{"formula": "gaseous SnMe3(SiMe3)⁻", "case": "doublet, anion of: trimethyl(trimethylsilyl)tin", "xc": "ωB97X-D3(BJ)", "remark": "the ion is at best metastable", "maximum C-Sn-Si angle [degrees]": 163}
{"formula": "otherwise H-terminated GaN(0001) with one Mg atom substituted at the nearest equivalent top-layer site not bonded to the reaction site", "case": "reaction NH2* + H* → NH3(g) (recombinative desorption) at two neighbouring top atoms (Ga-NH2 and Ga-H), H-covered to 0.75 monolayer, 1.05 nm² periodic surface cell", "xc": "HSE06-D3(BJ)//r²SCAN+rVV10", "remark": "r2SCAN+rVV10 missed its lab check on barriers; its electronic state is in doubt; the surface rearranged as it relaxed", "barrier height [eV]": -0.12, "activation energy of the reverse reaction starting from the adsorbed products [eV]": 1.58}
{"formula": "low-density a-InGaZnO4 model with ρ = 5.53 g·cm⁻³", "case": "O atom (bonded to 2 In and 2 Zn; 3.48 Å from the defect) at interstitial H (charge -1; as H on metal; nearest metals In at 1.8 Å, In at 2.0 Å, In at 3.3 Å, Zn at 3.4 Å and Ga at 3.4 Å)", "xc": "r2SCAN", "remark": "not checked against measurements; a learned potential made the glass; usually not the lowest form at this charge; without the cell's charged background, about 0.2 eV higher per unit of positive charge; with the core hole its sign may differ", "initial-state contribution to the O 1s binding energy shift from the average over O atoms in the defect-free film [eV]": -0.19, "O 1s BE shift (initial state only, same atom, defective minus pristine) [eV]": -0.14}
{"formula": "cubic magnesium monoxide", "sg": "Fm-3m", "case": "Be_{Mg} defect", "xc": "DD-RSH-CAM", "minimum stable charge state [e]": 0.00}
{"formula": "nitrogen substituting for oxygen in amorphous indium gallium zinc oxide (In:Ga:Zn = 4:2:3)", "case": "O site coordinated by one Ga (1.82 Å), two Zn (1.97, 2.02 Å) and one In (2.26 Å) in the pristine host", "xc": "HISS", "remark": "a learned potential made the glass; not checked against measurements, and a related check on crystals missed; a single hole may be bound too weakly; one site in one model", "U_eff [eV]": -0.18}
{"formula": "HF-modified H-Si(111) (originally one H on each top Si, 5.2 HF/nm² added)", "case": "recoil ejection of SiF3 from the surface, SiF3 with 1 Si-Si bond to the surface given 6.271 eV of translational energy straight out along the normal, its Si starting 1.13 Å under the highest atom, single run in a 1.15 nm² cell at 0 K", "xc": "r²SCAN molecular dynamics", "potential energy change at 146.8 fs [eV]": 4.49, "potential energy change at 191.8 fs [eV]": 4.76}
{"formula": "bixbyite In2O3", "sg": "Ia-3", "case": "Ge on In's site next to interstitial F, charge 0, on the In site with 6 O at 2.18 Å", "xc": "r2SCAN", "remark": "such values missed their lab check, which had only other elements", "initial-state In 3d core-level binding energy shift relative to the pristine crystal for an atom 2.0 Å from the defect center [eV]": -0.03, "initial-state In 3d core-level binding energy shift relative to the pristine crystal for an atom 2.4 Å from the defect center [eV]": -0.07, "initial-state In 3d core-level binding energy shift relative to the pristine crystal for an atom 3.5 Å from the defect center [eV]": 0.13, "initial-state In 3d core-level binding energy shift relative to the pristine crystal for an atom 4.3 Å from the defect center [eV]": -0.14, "initial-state In 3d core-level binding energy shift relative to the pristine crystal for an atom 5.6 Å from the defect center [eV]": -0.23}
{"formula": "hexagonal Nb5Si3B", "sg": "P63/mcm", "case": "relaxed using the r2SCAN functional", "xc": "LAK", "resistivity–mean free path product for transport along a, constant-λ approximation [×10⁻¹⁶ Ω m²]": 17.9, "resistivity–mean free path product for transport along c, constant-λ approximation [×10⁻¹⁶ Ω m²]": 14.2, "ratio λ/⟨σ⟩ of mean free path to direction-averaged conductivity (constant λ) [×10⁻¹⁶ Ω m²]": 16.4}
{"formula": "CH3CH2CH2CH3/W(110)", "xc": "detailed balance with unit sticking on rev-vdW-DF2", "remark": "this method missed its lab check on binding energies", "log₁₀ of the desorption rate coefficient in s⁻¹ at 200 °C": 10.8, "log₁₀ of the desorption rate coefficient in s⁻¹ at 300 °C": 11.6, "log₁₀ of the desorption rate coefficient in s⁻¹ at 400 °C": 12.2}
{"formula": "CH3 on Al/Ir-terminated IrAl(110)", "xc": "rev-vdW-DF2", "remark": "this method missed its lab check", "ΔE_ads (negative for stable adsorption) [eV]": -2.04, "ΔEf [CH4(g)/H2(g) reference] [eV]": 0.42}
{"formula": "dissociative ionization of gas-phase HCHO by electron impact to give CH2⁺ + O + 2e⁻", "xc": "B2GP-PLYP-D3(BJ)//ωB97X-D3(BJ)", "remark": "not checked against measurements", "thermochemical reaction threshold ΔE(0 K) [eV]": 17.81}
{"formula": "Ti(N(CH3)2)4 adsorbed on Si-terminated C54-TiSi2(111) precovered with 8.8 Cl per nm²", "case": "in-plane cell area 1.82 nm²", "xc": "RPBE//rev-vdW-DF2", "remark": "the same calculation in rev-vdW-DF2 missed its lab check on clean surfaces; the surface itself rearranges; an adsorbed state may be short-lived; only a state on top of the layer, and a chemisorbed one may have been missed; may include a further rebuilding of the surface", "ΔE_ads (negative for stable adsorption) [eV]": 0.26}
{"formula": "two-atom system of uncharged He and Pb in free space", "case": "lowest-energy state found, classical scattering from the repulsive branch, as a function of c.m. collision energy", "xc": "scalar-relativistic Hartree-Fock", "remark": "not checked against measurements", "cross section for momentum transfer at an energy of 100 eV [Å²]": 2.00, "cross section for momentum transfer at an energy of 300 eV [Å²]": 1.01, "cross section for momentum transfer at an energy of 1000 eV [Å²]": 0.430, "cross section for momentum transfer at an energy of 3000 eV [Å²]": 0.170}
{"formula": "gaseous Mo(C2H4)(CO)", "case": "name: carbonyl(ethylene)molybdenum", "xc": "ωB97M-V without VV10//ωB97X-D3(BJ)", "remark": "not checked against measurements; a ground state's spin is unsure", "α_iso (static, electronic) [Å3]": 16.2}
{"formula": "cleavage of hydrogen from surface-bound CH2NH, with CHNH and H both staying adsorbed, on RuAl(100) terminated by aluminum", "xc": "harmonic transition-state theory on r²SCAN+rVV10//rev-vdW-DF2", "remark": "the same calculation in rev-vdW-DF2 missed its lab check on barriers", "log10 of the forward rate constant in s⁻¹ at 200 °C": 7.1, "log10 of the forward rate constant in s⁻¹ at 300 °C": 8.2, "log10 of the forward rate constant in s⁻¹ at 400 °C": 9.0, "log10 of the reverse rate constant in s⁻¹ at 300 °C, per site at unit coverages": 10.3, "log10 of the reaction probability per gas-surface collision at 300 °C": 0.0}
{"formula": "non-crystalline Na2Si2O5", "case": "reaction Si-O + H2O → Si-OH + H-O of one molecule with one Si-O bond, at a representative 1.56 Å Si–O bond, attacked Si coordinated by 4 O, leaving O by 1 Si and 3 Na at 112°, 113° and 144° to the bond", "xc": "r²SCAN on r²SCAN+rVV10 geometries", "remark": "barely checked against measurements; a learned potential made the glass; other bonds change too; probably about 0.2 eV too low, to judge by coupled cluster on molecules; the search is unsure in glasses with a metal; the attacked bond doesn't fully break; includes a lasting rearrangement of the glass", "transition-state energy relative to the gas-phase molecule and pristine glass [eV]": 1.23}
{"formula": "WH2⁻(g) → WH⁻(g) + H(g)", "xc": "ωB97M-V//ωB97X-D3(BJ)", "remark": "not checked against measurements", "dissociation energy at 0 K [eV]": 2.66}
{"formula": "bare Mo(110) slab", "case": "one impact of a neutral 25 eV H atom, launched straight down at a 0 K slab, toward a spot 0.1 Å from the highest Mo atom, on a line 0.10 Å from a top Mo and 1.47 Å from another Mo 2.1 Å below the top", "xc": "r²SCAN molecular dynamics", "remark": "one trajectory, not a mean; leaves out the loss to the electrons, which may be larger", "maximum H penetration depth (measured from the highest target atom, negative above it) [Å]": -0.77, "shortest distance reached between the projectile and any molybdenum atom [Å]": 0.79, "maximum recoil energy of any Mo target atom [eV]": 1.02}
{"formula": "m-ZrO2 (P21/c)", "case": "epitaxially strained to the (101) plane of the polar phase at -1% biaxial strain, in its own lowest-energy orientation", "xc": "r²SCAN+rVV10", "remark": "the monoclinic phase is strongly distorted", "average Bader charge of Zr [e]": 2.69, "average Bader charge of O [e]": -1.35}
{"formula": "hexagonal Al5W", "sg": "P6322", "case": "paired Al and W vacancies", "xc": "RPBE", "remark": "the same calculation in r2SCAN missed its lab check on diffusion in compounds; a lower path may exist; uses lower magnetic states in which it wasn't relaxed", "migration barrier in the basal plane [eV]": 3.54, "activation energy for diffusion in the basal plane (formation + migration), stoichiometric crystal at 300 °C [eV]": 6.32, "basal-plane migration barrier relative to the lowest metastable state on the path [eV]": 3.20}
{"formula": "amorphous Ga-Zn oxide (Ga:Zn = 1:1)", "case": "Zn atom (bonded to 3 O and 1 H; to 4 O without the defect; 1.66 Å from the defect) at an O vacancy holding one H (charge -1; as H on metal; the missing O was bonded to 2 Ga and 2 Zn; nearest metals Ga at 1.3 Å, Zn at 1.8 Å, Zn at 2.1 Å, Zn at 3.2 Å and Zn at 3.4 Å)", "xc": "r2SCAN", "remark": "not checked against measurements; a learned potential made the glass; metals trap two of the electrons, and in HSE06 such forms are almost never as stable as charge +1; without the cell's charged background, about 0.2 eV higher per unit of positive charge; with the core hole its sign may differ", "initial-state contribution to the Zn 1s binding energy shift from the average over Zn atoms in the defect-free film [eV]": 0.25, "Zn 1s BE shift (initial state only, same atom, defective minus pristine) [eV]": -0.04}
{"formula": "amorphous In-Ga-Zn-O (In:Ga:Zn = 3:1:2)", "case": "O atom (bonded to 4 In at 2.20 to 2.39 Å), quenched sample no. 7, free of defects", "xc": "r2SCAN", "remark": "such values missed their lab check; a learned potential made the glass", "¹⁷O quadrupolar coupling constant C_Q [MHz]": 3.43, "electric field gradient asymmetry parameter": 0.61}
{"formula": "SiCl2(ads) → SiCl(ads) + Cl(ads) on Si-terminated RhSi(011) (MnP type, axes b < a < c)", "xc": "optB88-vdW//rev-vdW-DF2", "remark": "not checked against measurements", "ΔE_rxn (species adsorbed separately) [eV]": -0.05}
{"formula": "TiCl4* + AlH2* -> AlH2Cl* + TiCl3* on Al-terminated Al3Ti (110)", "xc": "RPBE//rev-vdW-DF2", "reaction barrier referenced to the separately adsorbed reactants [eV]": 0.34}